Calculated properties

We ran rev-vdW-DF2 on CH2CNH on η2-CuAl(001), Al/Cu termination, axes chosen so that b < c < a and found that its ΔE_ZPE upon adsorption is 0.1 eV, its q_ads (Bader) is -1.59 e, its ΔΦ (after minus before adsorption) at one adsorbate per 1.23 nm² is -0.08 eV and its maximum harmonic vibrational wavenumber of the adsorbate is 3255 1/cm.
We ran rev-vdW-DF2 on cyclo[CH2CH2CH2CH2CH2CH2CH2CH2] on the Al/Cu-terminated θ-CuAl2(101) surface and found that its ΔE_ZPE upon adsorption is -0.01 eV, its q_ads (Bader) is -0.11 e, its ΔΦ (after minus before adsorption) at one adsorbate per 1.41 nm² is -0.16 eV and its maximum harmonic vibrational wavenumber of the adsorbate is 2975 1/cm.
We ran rev-vdW-DF2 on Ir(C2H4)2Cp adsorbed on Ir(100) and found that its ΔE_ZPE upon adsorption is -0.08 eV, its q_ads (Bader) is 0.14 e, its ΔΦ (after minus before adsorption) at one adsorbate per 1.86 nm² is -1.26 eV and its maximum harmonic vibrational wavenumber of the adsorbate is 3111 1/cm.
When Al(C2H5)F2 adsorbed on the Al/Ru-terminated RuAl(110) surface is calculated with rev-vdW-DF2, the ΔE_ZPE upon adsorption is -0.01 eV, the q_ads (Bader) is 0.02 e, the ΔΦ (after minus before adsorption) at one adsorbate per 1.01 nm² is 0.18 eV and the maximum harmonic vibrational wavenumber of the adsorbate is 3006 1/cm.
When Al(C2H5)2(acac) adsorbed on Al-terminated Ni2Al3(10-11) (acac: acetylacetonate) is calculated with rev-vdW-DF2, the ΔE_ZPE upon adsorption is -0.03 eV, the q_ads (Bader) is -1.82 e, the ΔΦ (after minus before adsorption) at one adsorbate per 1.93 nm² is -0.17 eV and the maximum harmonic vibrational wavenumber of the adsorbate is 3061 1/cm.